First-principles data

| compound | space group | method | remark | formation enthalpy [eV/atom] |
|---|---|---|---|---|
| CoIn<sub>2</sub>SnBi | No. 156 | revTPSS | doubtful: it includes the strain energy of another functional's geometry | 0.17 |
| Cd<sub>6</sub>ZnS<sub>2</sub>Se<sub>5</sub> | No. 160 | MS-PBEl | doubtful: it includes the strain energy of another functional's geometry | -0.58 |
| TaCo<sub>2</sub>B<sub>4</sub> | No. 71 | DFT (r2SCAN) | - | -0.48 |
| SbPO4 | Cmcm | SevenNet-l3i5 (machine-learned potential) | - | -1.87 |
| Sr<sub>2</sub>MnZnO<sub>2</sub>Se<sub>2</sub> | No. 8 | DFT (r2SCAN) | - | -2.06 |
| Zr<sub>3</sub>S<sub>3</sub>Se<sub>2</sub>Te | No. 156 | optB86b-vdW | - | -1.47 |
| SrB<sub>2</sub>O<sub>4</sub> (strontium metaborate) | No. 66 | DFT (r2SCAN) | - | -2.83 |
| TiRu<sub>3</sub> | No. 221 | r2SCAN+rVV10 | doubtful: it includes the strain energy of another functional's geometry | -0.20 |
| YNi4Al | Cmmm | DFT (LDA) | - | -0.55 |
| Cd3Mg4S6Se | R3m | r2SCAN+SOC | doubtful: it includes the strain energy of another functional's geometry | -1.27 |
| Cu2As | P4/nmm | MACE-MPA-0 (machine-learned potential) | - | 0.02 |
| BaCdAgGe<sub>2</sub> | No. 119 | DFT (r2SCAN) | - | -0.41 |
| Y<sub>3</sub>In<sub>3</sub>ZrTe<sub>8</sub> | No. 166 | r2SCAN+SOC | doubtful: it includes the strain energy of another functional's geometry | -1.13 |
| WC-type ZrSe | - | hybrid DFT (HSE06) | - | -1.58 |
| ZrCu<sub>2</sub>Ni<sub>2</sub>Ga | No. 44 | DFT (LDA) | doubtful: it includes the strain energy of another functional's geometry | -0.33 |
| AuZnIn | F-43m | hybrid DFT (HSE06) | - | -0.20 |
| cubic SrWO<sub>3</sub> | - | TPSS | doubtful: it includes the strain energy of another functional's geometry | -2.36 |
| Co<sub>3</sub>Cu | No. 123 | DFT (r2SCAN) | - | 0.06 |
| MgTiZnGa | No. 47 | PET-OMat-S (machine-learned potential) | - | -0.27 |
| Zr<sub>2</sub>N | No. 58 | DFT (r2SCAN) | - | -1.39 |
| Na2LiSbS4 | P-42m | PET-OMat-S (machine-learned potential) | - | -0.78 |
| α-BaHfP<sub>2</sub>O<sub>8</sub> | - | DFT (r2SCAN) | - | -3.10 |
| TaZr<sub>2</sub> | No. 191 | hybrid DFT (HSE06) | - | 0.17 |
| SnC<sub>5</sub>Si<sub>2</sub> | No. 38 | hybrid DFT (HSE06) | - | 1.13 |